* tetragonal SiS₂: vdW-DF3-opt1 calculated lowest direct bandgap 3.249 eV
* KMgRhH₆ [F-43m, no. 216]: r²SCAN calculated lowest direct bandgap 3.556 eV
* InGa4Sb5 [R3m], at 4.5 GPa: HSE calculated lowest direct bandgap 0.856 eV
* RbCaSb [P4/nmm, no. 129]: GGA-PBEsol calculated lowest direct bandgap 1.755 eV
* CsZnAs [C2/m, no. 12]: ωB97X calculated lowest direct bandgap 5.559 eV
* InSeH [P1, no. 1]: HSE06+D3(BJ) calculated lowest direct bandgap 2.397 eV
* Pb₃MgSe₂Te₂ [R3m, no. 160]: PBEsol+U calculated lowest direct bandgap 0.520 eV
* Al₅Bi₃Se₃ [Pmm2, no. 25]: HSEsol calculated lowest direct bandgap 0.544 eV
* Sr₂Bi₂O₇ [Imma, no. 74], -1.6% [001] uniaxial strain: optB88-vdW (remark: doubtful: the gap is so narrow that the bands may be crossed or inverted) calculated lowest direct bandgap 0.278 eV
* Ca₂In₃GaTe₈ [Pm, no. 6]: GW (G₀W₀@r2SCAN) calculated lowest direct bandgap 1.956 eV
* cinnabar (HgS) [P3₂21, no. 154], +0.8% biaxial strain parallel to (11-20): PBEsol+D3 calculated lowest direct bandgap 0.656 eV [experimental value: unstrained HgS (P3121): band gap 2.0 eV (red form)]
* YAgSSe [R-3m, no. 166]: RS-DDH calculated lowest direct bandgap 2.518 eV
* KSrSb [P6₃/mmc, no. 194]: GGA-PBEsol calculated lowest direct bandgap 0.485 eV
* ScGa₂AlN₄ [Pmm2, no. 25], +3% strain along the [100] axis, no transverse cell relaxation: TPSS calculated lowest direct bandgap 2.580 eV
* Ba₄SbBiO [I4mm, no. 107]: HSE calculated lowest direct bandgap 1.142 eV, mh* (harmonic average over directions) 0.267 m_e, polycrystalline shear modulus in the Voigt-Reuss-Hill approximation 20.03 GPa, Young's modulus E in the Hill approximation 49.86 GPa, c11 63.25 GPa, c12 21.65 GPa
* CuAlSTe [Cc]: CAM-B3LYP+SOC calculated lowest direct bandgap 5.139 eV
* Sb₂AsS₂ [C2/m, no. 12], at 2 GPa: HSE06+D3(BJ) calculated lowest direct bandgap 0.406 eV
* SnS [P3m1]: HSE calculated lowest direct bandgap 1.831 eV [experimental value: SnS (orthorhombic, Pnma): smallest direct gap 1.3 eV (bulk)]
* BeZn4S5 [I-4m2], -1.2% biaxial strain in the (001) plane: HISS calculated lowest direct bandgap 4.339 eV, energy relative to the unstrained structure 1.924 meV atom⁻¹, mean in-plane stress σ∥ (positive = tensile) -1.409 GPa
* AlB₄P₅ [R3m, no. 160]: GFN1-xTB (tight binding) calculated lowest direct bandgap 0.637 eV
* ScGaZnO₄ [R3m, no. 160]: rVV10 calculated lowest direct bandgap 2.059 eV
* SrGa₂Se₂Te₂ [Cccm, no. 66]: r²SCAN calculated lowest direct bandgap 1.441 eV
* t-ZrO₂: DD-r2SCANH calculated lowest direct bandgap 6.306 eV [experimental value: ZrO2 (tetragonal, P42/nmc): smallest direct gap 5.87 eV (film, nanostructure, 5 nm layers in Al2O3 nanolaminate, Al2O3 absorption subtracted, optical transmission and reflection)]
* Cd2MgCaSe4 [P2/m]: HSE calculated lowest direct bandgap 1.558 eV